First-principles data

Crystal, Symmetry, Functional, Result
RuGa31Sb8As24, Cm, r²SCAN+rVV10, magnetization M 0.00 Bohr magnetons per atom
In₃₁TiO₃₂, "I4mm, No. 107", r2SCAN, D_calc 5.85 g/cm³; formation energy ΔEcp relative to the most competing phases 32 meV/atom; cohesive energy per atom 4.23 eV/atom; N(EF) 0.05 per eV per atom
AgCuAl₂S₄, "I-42m, No. 121", HSE06, enthalpy of formation -0.91 eV/atom
In₂BiSe, "I4₁/amd, No. 141", r²SCAN+rVV10, enthalpy of formation -0.30 eV/atom